First-principles data

We ran PBE0-D3(BJ) on the gas-phase reaction MgCl(NEt2) → MgCl + NEt2 and found that its Mg-N distance to the leaving ligand in the reactant is 1.894 Å, its total Wiberg-Mayer bond order to the leaving ligand is 0.40, its relaxed force constant of the bond that breaks is 267 N/m, its Bader charge on the leaving ligand in the reactant is -0.82 e and its electronic dissociation energy to unrelaxed fragments is 284 kJ/mol.